Simulation summary

According to PBEsol, wurtzite ZnO with Be on 33.3% of the cation sites (stress-free, one quasi-random Zn32Be16O48 cell) (remark: not checked against measurements) has an electromechanical coupling kt² of 4.1 %.
According to r2SCAN+rVV10, wurtzite AlN doped with 8.33% Sb on the cation sites (stress-free, one quasi-random Al44Sb4N48 cell) (remark: this method missed its lab check) has an electromechanical coupling kt² of 1.7 %.
According to LDA, wurtzite AlN with La on 25% of the cation sites (stress-free, one quasi-random Al36La12N48 cell) (remark: the same calculation in r2SCAN+rVV10 missed its lab check) has an electromechanical coupling kt² of 4.2 %.
At the r2SCAN level, GaN (wurtzite), Mg content 16.7% and Si content 16.7% of cation sites ((0001) film at 0% biaxial strain, one quasi-random Ga32Mg8Si8N48 cell) (remark: not checked against measurements) shows an electromechanical coupling kt² of 2.1 %.